## lithium aluminum hydride (Li5AlH8) in Cmmm, #65
r²SCAN results
calculated energy gap: 4.5 eV

## half-Heusler MnNiSb
r²SCAN results
net spin moment: 1.4 μ_B/atom
expt.: saturation moment per atom = 1.31 μB (cubic, low temperature)

## silicon monoselenide (SiSe) in Cmc2_1, #36, light: sun, lifetime: 1, gap: HSE06, bands: semilocal
a photovoltaic cell's simulation (drift-diffusion, with HSE06's gap and AMSET on r²SCAN's bands) results
solar cell efficiency: 6.1 %
Voc under sunlight: 0.26 V
short-circuit photocurrent normalised to incident solar power: 398 mA/W
fill factor (FF) under sunlight: 58 %

## LaAg2Bi2 in P4/nmm
r²SCAN+rVV10 results
formation energy from the elements: -0.3 eV per atom